First-principles data

When wurtzite-stannite MgCu<sub>2</sub>SiS<sub>4</sub> ((010)-plane biaxial strain: -3.6%, cell clamped out of plane) is calculated with DFT (r2SCAN), the lowest zone-center optical phonon frequency (negative if imaginary) is 52.23 cm⁻¹, the one-third of the trace of the high-frequency dielectric tensor is 6.179 and the directionally averaged long-wavelength refractive index is 2.486.

We ran DFT (r2SCAN) on In<sub>4</sub>AlSb<sub>5</sub> (Imm2) and found that its lowest zone-center optical phonon frequency (negative if imaginary) is 37.97 cm⁻¹, its average lattice thermal conductivity at 300 K is 10.55 W m⁻¹ K⁻¹ and its average lattice thermal conductivity of the isotopically pure crystal at 300 K is 10.60 W m⁻¹ K⁻¹.

We ran PET-OMat-S (machine-learned potential) on Ti<sub>4</sub>NiPd (Cmmm) and found that its lowest zone-center optical phonon frequency (negative if imaginary) is 97.36 cm⁻¹.

When MoRh (P2/m) is calculated with DFT (PBEsol), the lowest zone-center optical phonon frequency (negative if imaginary) is 120.2 cm⁻¹.

We ran DFT (PBEsol) on TiRhNi<sub>2</sub> (I4/mmm) and found that its lowest zone-center optical phonon frequency (negative if imaginary) is 172.6 cm⁻¹.

We ran DFT (PBEsol) on InAgSe<sub>2</sub> (P2/m) and found that its lowest zone-center optical phonon frequency (negative if imaginary) is 25.32 cm⁻¹.

We ran EAM (force field) on MoNi2 (P6/mmm) and found that its lowest zone-center optical phonon frequency (negative if imaginary) is -28.15 cm⁻¹.

When Ta<sub>3</sub>In (P4/mmm) is calculated with HISS, the lowest zone-center optical phonon frequency (negative if imaginary) is 116.6 cm⁻¹.

When RePt8 (I4/mmm) is calculated with PET-OMat-S (machine-learned potential), the lowest zone-center optical phonon frequency (negative if imaginary) is 82.98 cm⁻¹.

When Mg<sub>2</sub>Zn<sub>2</sub>STe<sub>3</sub> (Pm) is calculated with PET-OMat-S (machine-learned potential), the lowest zone-center optical phonon frequency (negative if imaginary) is 33.52 cm⁻¹.

We ran r²SCAN+D3(BJ) on beta-GaS (P63/mmc) and found that its lowest zone-center optical phonon frequency (negative if imaginary) is 22.08 cm⁻¹.

When HfZr<sub>2</sub>S<sub>4</sub>Se<sub>2</sub> (P-3m1) is calculated with r²SCAN+D3(BJ), the lowest zone-center optical phonon frequency (negative if imaginary) is 20.43 cm⁻¹.